Simulation summary

Q: What does r2SCAN meta-GGA give for spinel Rh$_{2}$CoO$_{4}$?
A: The shear elastic modulus is 63 GPa and the Young's modulus (Y) is 170 GPa.

Task: estimate the r2SCAN meta-GGA result for Ru$_{3}$W (P6$_{3}$/mmc).
Answer: shear elastic modulus 176 GPa and Young's modulus (Y) 449 GPa

Task: estimate the r2SCAN meta-GGA result for GaLa$_{3}$OS$_{5}$ (Pnma).
Answer: shear elastic modulus 41 GPa and Young's modulus (Y) 105 GPa

Q: What does r2SCAN meta-GGA give for Al$_{6}$Ga$_{2}$Fe (P$\bar{1}$)?
A: The shear elastic modulus is 38 GPa and the Young's modulus (Y) is 100 GPa.

Q: What does r2SCAN meta-GGA give for MgTm$_{2}$Ge$_{2}$ (P4/mbm)?
A: The shear elastic modulus is 66 GPa and the Young's modulus (Y) is 156 GPa.

Q: What does r2SCAN meta-GGA give for Ag2In (P42/mnm)?
A: The shear elastic modulus is 21 GPa and the Young's modulus (Y) is 57 GPa.

Q: What does r2SCAN meta-GGA give for ZnCN$_{2}$ (I$\bar{4}$2d)?
A: The shear elastic modulus is 24 GPa and the Young's modulus (Y) is 65 GPa.

Task: estimate the r2SCAN+rVV10 result for In3SbTe2 (Immm).
Answer: shear elastic modulus 27 GPa and Young's modulus (Y) 68 GPa

Q: What does r2SCAN meta-GGA give for SnPd$_{5}$Mg$_{2}$ (Pbam)?
A: The shear elastic modulus is 54 GPa and the Young's modulus (Y) is 143 GPa.

Task: estimate the r2SCAN meta-GGA result for Pd$_{13}$Fe$_{3}$ (Amm2).
Answer: shear elastic modulus 61 GPa and Young's modulus (Y) 164 GPa

Q: What does r2SCAN meta-GGA give for Mn$_{3}$WB$_{4}$ (Pmm2)?
A: The shear elastic modulus is 197 GPa and the Young's modulus (Y) is 473 GPa.

Q: What does r2SCAN meta-GGA give for ZrSn2O6 (P42/mnm)?
A: The shear elastic modulus is 97 GPa and the Young's modulus (Y) is 252 GPa.